At the PBEsol level, CdB₂GeO₆ [R3̄, No. 148] shows a static permittivity of 9.7.

According to r2SCAN+D4, ordered ZnS₀.₆Se₀.₄ [Cm, No. 8] has an energy of formation of -0.95 eV/atom.

At the HSE06 level, Ga₂Mg₂CaN₄ [Cm, No. 8] shows a calculated band gap of 2.88 eV.

At the PBEsol level, PbCaF₄ [P4/mmm, No. 123] shows a calculated band gap of 4.33 eV.

According to vdW-DF, CaMg₃ [Fm3̄m, No. 225] has a calculated band gap of 0.00 eV.

At the M11-L level, Si3GeTe4I4 [P1] (-2.25% biaxial strain in the (010) plane, other dimensions held) shows a calculated band gap of 1.20 eV.

According to HSE06, W₅AlTa₄ [P4/mmm, No. 123] has a density of states within about 0.2 eV of the Fermi level of 0.578 states/eV per atom.

At the SevenNet-0 (machine-learned potential) level, antifluorite lithium telluride shows a lowest optical phonon at the zone centre (negative if imaginary) of 208.9 cm⁻¹.

At the PET-OMat-S+D3(BJ) (machine-learned potential) level, Ca₂SrSe₃ [P3̄m1, No. 164] shows a lowest optical phonon at the zone centre (negative if imaginary) of 88.11 cm⁻¹, a mean lattice thermal conductivity at 300 K of 8.451 W/(m K), a lattice thermal conductivity across the c axis at 300 K of 8.548 W/(m K), a lattice thermal conductivity along the c axis at 300 K of 8.257 W/(m K) and a mean lattice thermal conductivity at 300 K with a single isotope of each element of 8.966 W/(m K).

According to rSCAN, Cu₃Al [P4/mmm, No. 123] has a density of states within about 0.2 eV of the Fermi level of 0.287 states/eV per atom and a mean Fermi velocity of 10.57 10⁵ m/s.

According to DD-r2SCANH, ScLuCsF₇ [Amm2, No. 38] has a calculated smallest direct gap of 11.88 eV.

According to SevenNet-0+D3(BJ) (machine-learned potential), YNa₃P₂O₈ [C2/m, No. 12] has a shear modulus (Hill average) of 35.52 GPa, a Young's modulus (Hill average) of 90.12 GPa, a Poisson's ratio (Hill average) of 0.269, a longitudinal speed of sound in a polycrystal of 5.808 km/s, a transverse speed of sound in a polycrystal of 3.267 km/s and an elastic Debye temperature of 467.6 K.